{"compound": "Bi2 Cl2 S1 Te1", "space_group": "P3m1", "method": "PET-MAD-S 1.6+D3(BJ) (machine-learned potential)", "remark": "without LO-TO splitting", "highest-frequency Γ mode without LO–TO splitting [cm-1]": 253}
{"compound": "Ag1 Ga1 Ge1 Se4", "space_group": "I-4", "method": "PET-OMat-S (machine-learned potential)", "elastic stiffness constant C44 [GPa]": 23.92, "Poisson's ratio (Hill)": 0.259, "v_L (polycrystal) [km/s]": 3.214, "transverse elastic wave velocity in the polycrystal [km/s]": 1.834, "Θ_D (elastic) [K]": 203.7}